compound  system  method  ionization potential [eV]
PbCl2  sheet  r²SCAN  7.58